DFT results

We ran AM05+U on cubic Gd$_3$ScO [Pm$\bar{3}$m] (at a pressure of 3 GPa) (remark: not the ground state) and found that its magnetic moment is 4.42 μB/atom.
We ran BEEF-vdW on 1T-NbSe$_2$ ([11$\bar{2}$0]–[0001] shear strain: +5.4%) (remark: without LO-TO splitting) and found that its highest zone-center phonon is 297 cm-1.